Calculated properties

With DFT (PBEsol), we obtain for randomly located aluminum vacancy defects (V_Al) in CuAl [C2/m] (defect-to-lattice-site ratio 12.0:100, corresponding to 24% of the aluminum positions) (remark: the lattice partly rebuilt itself on relaxing; a cell changed shape, which a film might not allow; not fully relaxed) a root-mean-square displacement of the atoms from their lattice sites of 1.06 Å and a largest principal strain against the perfect crystal at equal volume (in any cell, uncertain by up to 2 points) of 10.3 %.
Calculations on randomly placed B atoms on Si sites in CoSi2 [Fm-3m] (12.1 per 100 lattice sites, or 18% of the Si sites) with DFT (PBEsol) (remark: many defects may have changed form on relaxing) yield a root-mean-square displacement of the atoms from their lattice sites of 0.34 Å and a largest principal strain against the perfect crystal at equal volume (in any cell, uncertain by up to 2 points) of 2.5 %.
Calculations on randomly located carbon interstitial defects (C_i) in Ru (elemental ruthenium) [P6_3/mmc] (concentration of 3.1 per 100 host sites) with DFT (PBEsol) yield a root-mean-square displacement of the atoms from their lattice sites of 0.06 Å, a largest principal strain against the perfect crystal at equal volume (in any cell, uncertain by up to 2 points) of 0.1 % and a mean number of Ru neighbors of an interstitial of 6.
With DFT (PBEsol), we obtain for P randomly substituted for Si in CoSi (cobalt monosilicide) [P2_13] (defect-to-lattice-site ratio 12.0:100, corresponding to 24% of the silicon positions) a root-mean-square displacement of the atoms from their lattice sites of 0.05 Å and a largest principal strain against the perfect crystal at equal volume (in any cell, uncertain by up to 2 points) of 0.2 %.